[MACE-MPA-0 (machine-learned potential)] V2NbGe2 (space group P4/mbm): formation enthalpy = -0.3 eV per atom
[GGA-PBEsol] orthorhombic Ge₂STe (space group Pmc2₁) (remark: doubtful: the gap is so narrow that the bands may be inverted): effective mass of electrons = 0.15 mₑ